First-principles data

TASK on r2SCAN+rVV10 geometries run on a shorted capacitor of tetragonal (P4mm) PbZr0.5Ti0.5O3 (001) between RuO2-ended SrRuO3(001) electrodes, 17 cation planes thick, ending in PbO, ordered alloy, cubic perovskite SrRuO3 strained to fit the film, abrupt single-domain model (remark: the same calculation in r2SCAN+rVV10 missed its lab check; sensitive to spin; includes any change in the interface's bonding) finished: electron barrier change ΔΦ_n upon polarization switching (away from the electrode minus toward it) = 1.35 eV
r2SCAN on r2SCAN+rVV10 geometries run on amorphous SiO2 (low density), one CH4 molecule, at one cell's lowest site, centred 3.45 Å from the nearest atom of the undisturbed glass, closest contact H to O 2.72 Å (remark: not checked against measurements; the glass is a bond-switching model) finished: incorporation energy relative to the isolated gas species (negative if bound) = -0.09 eV
ωB97M-V//ωB97X-D3(BJ) run on gas-phase reaction Si(CH3)3(OCH3) + Si(OOH)(OSiH3)3 → Si(CH3)3(OOSi(OSiH3)3) + CH3OH, second reactant: a molecular model of a hydroperoxide; surface modeled: silica (remark: not checked against measurements) finished: heat of reaction ΔH at 298 K = -11.4 kJ mol⁻¹, reaction free energy ΔG at 100 °C and 1 bar = 0.7 kJ mol⁻¹, reaction free energy ΔG at 200 °C and 1 bar = 4.3 kJ mol⁻¹, reaction free energy ΔG at 300 °C and 1 bar = 7.9 kJ mol⁻¹, reaction free energy ΔG at 400 °C and 1 bar = 11.5 kJ mol⁻¹
r2SCAN-D4//ωB97X-D3(BJ) run on the gas-phase dissociation Ru(C4H6)(CO)3 → Ru(C4H6)(CO)2 + CO, ligand: butadiene (remark: not checked against measurements) finished: ΔE_diss(0 K) = 1.87 eV
DD-RSH-CAM run on hafnium zirconate (P-1), point defect As_{Hf}, an ordered alloy (remark: this method missed its lab check) finished: (-1/+1) level relative to the valence band maximum = 3.06 eV, (-1/+1) level's depth below the conduction band minimum = 3.46 eV
r2SCAN+rVV10 run on a-Al2O3 surface at a coverage of 7.2 OH/nm², band of the O-H stretch of OH bonded to two Al (the highest in wavenumber of 3 such; one mode per cell), 1.1 nm² cell (remark: one small patch, and a learned potential made the glass) finished: average length of the stretching bonds = 0.957 Å, Cartesian harmonic force constant k coupling the two atoms along their bond = 51.2 eV/Å²
r2SCAN ΔSCF on r2SCAN+rVV10 geometries run on clean (110)-oriented RuAl surface, C atom (bonded to 2 H and 2 C; one of 2 alike) of intact adsorbed (benzene)(1,3-cyclohexadiene)ruthenium, coverage 1.00 per nm² (remark: not checked against measurements; partly dissociated, with a bond stretched by over 18%; at best metastable, as a reacted form is lower) finished: initial-state part of the C 1s shift (relative to C bonded to 2 H and 2 C in gaseous Ru(C6H6)(chd), after adding the adsorbate-free surface's work function) = 2.01 eV
r2SCAN with semicore states run on amorphous InGaZnO4 (cooled at 3 K/ps), Zn atom (bonded to 4 O at 1.88 to 2.16 Å), defect-free, quenched sample 7 (remark: such values missed their lab check; a learned potential made the glass; the sign means little, as η is near 1) finished: ⁶⁷Zn NMR quadrupolar coupling parameter C_Q = -30.1 MHz
PBEsol ΔSCF on r2SCAN+rVV10 geometries run on bare, unpassivated NiSi(010) (space group No. 62, Pnma setting, b shortest), surface Si atom (bonded to 4 Ni and Si, and to Ta of the adsorbate; level with the adsorbate-free surface's top heavy atom) beside reacted TaCl5 (split into Cl3Ta (on Ni and Si) and 2 × Cl (on Si)), coverage 0.89 per nm² (remark: its lab check passed, but had no case like this; the thin slab distorts; the surface is metastable, as it has a lower form; other products may be lower) finished: Si 2p3/2 BE (vs. E_F, one-point calibration to experiment) = 99.45 eV, E_B(Si 2p3/2) − E_B(substrate Si 2p3/2) = -0.31 eV
transition-state theory on CCSD(T)//PBE0-D3(BJ) run on the gas-phase reaction AlCl2(StBu) → AlCl2(SH) + Me2C=CH2 (remark: not checked against measurements) finished: log10 of the high-pressure-limit rate constant in s⁻¹ at 200 °C = -9.4, log10 of the high-pressure-limit rate constant in s⁻¹ at 300 °C = -5.2, log10 of the high-pressure-limit rate constant in s⁻¹ at 400 °C = -2.2
r2SCAN+rVV10 run on NH3/hydroxylated β-Ga2O3(010) with terminal and bridging OH coverages of 5.8 and 5.8 nm⁻² respectively, coverage 0.73 per nm², intact finished: net charge of the adsorbed species by Bader partitioning = 0.12 e, VL shift upon adsorption = -0.39 eV
rev-vdW-DF2 run on CH2NH* → CH2* + NH* on Si-terminated NiSi2(111) finished: C-N bond length in the transition state (breaking bond) = 2.26 Å, magnitude of the TS imaginary frequency with the slab atoms held fixed = 182 cm-1, Q_ads^TS (Bader, net) = -1.69 e, ZPE correction to the forward barrier = -0.10 eV
HSE06 + Boltzmann transport with a constant relaxation time run on indium monobismuthide (P4/nmm), r2SCAN structure (remark: the same calculation in r2SCAN missed its lab check on Hall coefficients for a constant mean free path; without dispersion, so weakly bound layers or chains may lie too far apart; the mean Hall coefficient's sign depends on the scattering that is assumed) finished: ordinary R_H (B ∥ a, B → 0, 295 K) = -9.16 ×10⁻¹⁰ m³/C, ordinary weak-field Hall coefficient at 295 K with the field along the c axis (negative for electron-like carriers) = -5.68 ×10⁻¹⁰ m³/C, orientation-averaged normal Hall coefficient at 295 K (low field, negative for n-type conduction) = -8.00 ×10⁻¹⁰ m³/C
harmonic transition-state theory on optB88-vdW//rev-vdW-DF2 run on MoOCl4* → MoCl4* + O* on Mo(110) precovered with 5.3 Cl/nm², 1.12 nm² cell (remark: the same calculation in rev-vdW-DF2 missed its lab check on clean surfaces' barriers; the layer rearranges into a higher form than its reference, and a lower one may exist; it may split as it lands; the saddle has no imaginary mode on a rigid slab; the barrier may be too low, as DFT didn't follow the whole path) finished: log10 k_f(200 °C) in s⁻¹ = 7.8, log10 k_f(300 °C) in s⁻¹ = 8.6, log10 k_f(400 °C) in s⁻¹ = 9.2, log10 of the backward rate constant in site⁻¹ s⁻¹ at 300 °C and unit coverages = 1.2
r2SCAN with semicore states run on amorphous In-Ga-O with In:Ga = 3:1, O atom (bonded to 4 In at 2.06 to 2.33 Å), defect-free, quenched sample 2 (remark: such values missed their lab check; a learned potential made the glass) finished: ¹⁷O NMR quadrupolar coupling parameter C_Q = -2.87 MHz
r2SCAN+rVV10//rev-vdW-DF2 run on NH2N adsorbed on the N/Ti termination of TiN(100) (remark: the same calculation in rev-vdW-DF2 missed its lab check) finished: formation energy ΔE_f with respect to gaseous NH3 and H2 = 1.88 eV